First-principles data

According to DD-RSH-CAM, Ca substituting for Si in 4H-SiC (P6₃mc) (at (0, 0, 0), Wyckoff 2a) (remark: further charges may be stable) has a (1+/0) CTL above the VBM of 0.81 eV, a (1+/0) CTL below the CBM of 2.54 eV, a (0/1-) CTL above the VBM of 1.24 eV, a (0/1-) CTL below the CBM of 2.12 eV, a (1-/2-) CTL above the VBM of 1.82 eV and a (1-/2-) CTL below the CBM of 1.54 eV.
According to PBE0, Mg on Al's site next to a vacancy of Al in wurtzite AlN (P63mc) (remark: Mg_Al–v_Al(+2) can rearrange into a lower defect; the host may rearrange around Mg_Al–v_Al(+2); Mg_Al–v_Al can rearrange into a lower defect) has a (2+/0) CTL above the VBM of 0.73 eV.
At the DFT-HSE06 level, a defect pair of Sc substituting for Hf and Ti substituting for Hf in monoclinic HfO₂ (remark: the host may rearrange around Sc_Hf–Ti_Hf(+1)) shows a (2+/1+) CTL above the VBM of 0.19 eV, a (2+/1+) CTL below the CBM of 5.50 eV, a (1+/0) CTL above the VBM of 0.33 eV and a (1+/0) CTL below the CBM of 5.35 eV.
At the r2SCAN with HSE06 band edges level, Cl substituting for O in Ge₃SiO₈ (P3₂21) (Wyck. 6c, x/a = 0.19, y/b = 0.55, z/c = 0.92) (remark: further charges may be stable) shows a (1+/1-) CTL above the VBM of 4.33 eV and a (1+/1-) CTL below the CBM of 1.53 eV.
According to DD-RSH-CAM, La on Sr's site in SrAu2S2 (I41/amd) has a (1+/1-) CTL above the VBM of 2.78 eV and a (1+/1-) CTL below the CBM of 0.18 eV.
At the DFT-HSE06 level, the S vacancy in MgBeS₂ (magnesium beryllium sulfide) (I4̄2d) shows a (2+/1+) CTL above the VBM of 2.19 eV, a (2+/1+) CTL below the CBM of 1.99 eV, a (1+/0) CTL above the VBM of 2.42 eV and a (1+/0) CTL below the CBM of 1.76 eV.
At the DD-RSH-CAM level, O vacancy in Ba3MgSb2O9 (P63/mmc) (site 6h at 0.52 0.04 0.25) (remark: further charges may be stable) shows a (2+/0) CTL above the VBM of 3.97 eV, a (2+/0) CTL below the CBM of 2.48 eV, a (0/2-) CTL above the VBM of 5.29 eV and a (0/2-) CTL below the CBM of 1.16 eV.
According to DFT-HSE06, P on Al's site in GaAl4P5 (Imm2) (site 4d at 0 0.4 0) has a (2+/1+) CTL above the VBM of 1.34 eV, a (2+/1+) CTL below the CBM of 0.94 eV, a (1+/0) CTL above the VBM of 1.46 eV and a (1+/0) CTL below the CBM of 0.81 eV.
At the DFT-r2SCAN level, a defect pair of Cl substituting for O and the O vacancy in cuprite Cu₂O shows a (1+/0) CTL above the VBM of 0.36 eV and a (0/1-) CTL above the VBM of 0.54 eV.
According to DFT-HSE06, Cl on O's site in Na14Cd2O9 (P-3) (site 1a at 0 0 0) has a (1+/0) CTL above the VBM of 2.79 eV and a (1+/0) CTL below the CBM of 0.09 eV.
According to r2SCAN with HSE06 band edges, N on S's site in Cu2B2SeS3 (C2) (site 2b at 0 0.72 0.5) has a (0/1-) CTL above the VBM of 0.09 eV and a (0/1-) CTL below the CBM of 2.48 eV.
At the r2SCAN with HSE06 band edges level, Dy substituting for Zr in polar orthorhombic ZrO₂ (remark: 4f levels left out) shows a (0/1-) CTL above the VBM of 0.73 eV and a (0/1-) CTL below the CBM of 4.76 eV.
At the PBE0 level, a defect pair of F substituting for O and Si substituting for Hf in HfZrO₄ (hafnium zirconium oxide) (Pc) (ordered alloy) (remark: some electrons of F_O–Si_Hf(-2) may be the host's own; some electrons of F_O–Si_Hf(-3) may be the host's own) shows a (2-/3-) CTL above the VBM of 5.78 eV.
According to PBE0, C substituting for Si in β-Si₃N₄ (remark: C_Si(-4) can rearrange into a lower defect; some electrons of C_Si(-4) may be the host's own; C_Si(-4) may not be converged) has a (2-/4-) CTL above the VBM of 5.79 eV.
At the r2SCAN with HSE06 band edges level, the O vacancy in delafossite CuYO₂ (R3̄m) (remark: further charges may be stable) shows a (2+/1+) CTL above the VBM of 1.01 eV, a (2+/1+) CTL below the CBM of 2.91 eV, a (1+/0) CTL above the VBM of 1.39 eV and a (1+/0) CTL below the CBM of 2.52 eV.
At the r2SCAN+rVV10 with HSE06 band edges level, a Rh self-interstitial in RhSF (P3m1) shows a (0/1-) CTL above the VBM of 1.47 eV and a (0/1-) CTL below the CBM of 0.58 eV.
According to r2SCAN+rVV10 with HSE06 band edges, F substituting for Se in SnCdCuAgSe₄ (I4̄) (remark: further charges may be stable) has a (1+/1-) CTL above the VBM of 0.55 eV and a (1+/1-) CTL below the CBM of 0.06 eV.
According to r2SCAN with HSE06 band edges, a Ga self-interstitial in InGa₃N₄ (indium gallium nitride) (P3m1) (remark: further charges may be stable) has a (3+/1+) CTL above the VBM of 1.62 eV and a (3+/1+) CTL below the CBM of 0.24 eV.
At the DFT-HSE06 level, Nd substituting for Zn in Sn₂Zn₂AsP₃ (C2) (remark: 4f levels left out) shows a (1+/0) CTL above the VBM of 1.39 eV and a (1+/0) CTL below the CBM of 0.00 eV.
According to DFT-r2SCAN, a defect pair of C substituting for Al and La substituting for Al in corundum (Al₂O₃) (remark: C_Al–La_Al(-3) has rearranged away from the named sites; C_Al–La_Al(-4) has rearranged away from the named sites; the host may rearrange around C_Al–La_Al(-4); C_Al–La_Al(-4) may not be converged) has a (3-/4-) CTL above the VBM of 5.72 eV.
At the r2SCAN with HSE06 band edges level, Pb substituting for Bi in CaBi₂O₄ (calcium bismuth oxide) (C2/c) (8f site at (0.08, 0.26, 0.99)) shows a (0/1-) CTL above the VBM of 1.00 eV and a (0/1-) CTL below the CBM of 2.67 eV.
According to r2SCAN+rVV10 with HSE06 band edges, Ni substituting for Mg in Sr₂MgSb₂ (strontium magnesium antimonide) (Cmc2₁) has a (0/1-) CTL above the VBM of 0.73 eV and a (0/1-) CTL below the CBM of 0.63 eV.
At the r2SCAN+rVV10 with HSE06 band edges level, an Ag-on-Mg antisite in AgMg₂AlSe₄ (silver magnesium aluminum selenide) (I4̄2m) shows a (0/1-) CTL above the VBM of 1.00 eV and a (0/1-) CTL below the CBM of 1.91 eV.
At the r2SCAN with HSE06 band edges level, a Mg-on-Sb antisite in Mg₄Sb₂O₉ (P3̄c1) (remark: further charges may be stable) shows a (2-/3-) CTL above the VBM of 3.52 eV and a (2-/3-) CTL below the CBM of 1.30 eV.